First-principles data

r2SCAN+U gives tetragonal Sr2MnSbO6 (space group #87) a maximum local moment m_max of 3.34 Bohr magnetons, a saturation magnetization of 0.37 T and an energy of the lowest non-ferromagnetic order relative to the ferromagnetic state of 8 meV per magnetic atom. r²SCAN gives hexagonal CeRh3B2 (space group #191) (remark: the magnetic order is undecided) a maximum local moment m_max of 0.89 Bohr magnetons, a saturation magnetization of 0.14 T, a Fermi-level spin polarization magnitude of 7 % and an energy of the lowest non-ferromagnetic order relative to the ferromagnetic state of 1 meV per magnetic atom. Experiment gives it an ordered moment of 0.56 μB (for Ce, polarized neutron diffraction) and a saturation moment per atom of 0.0633 μB (approximate value). r2SCAN+rVV10 predicts that monoclinic MnTiSe4 (space group #10) (remark: the magnetic order is undecided) has a maximum local moment m_max of 3.25 Bohr magnetons, a saturation magnetization of 0.27 T, a Fermi-level spin polarization magnitude of 76 % and an energy of the lowest non-ferromagnetic order relative to the ferromagnetic state of 2 meV per magnetic atom. r2SCAN+U predicts that tetragonal Ni2O(PO4) (space group #141) has a maximum local moment m_max of 1.47 Bohr magnetons, a saturation magnetization of 0.42 T, a Fermi-level spin polarization magnitude of 100 % and an energy of the lowest non-ferromagnetic order relative to the ferromagnetic state of 10 meV per magnetic atom.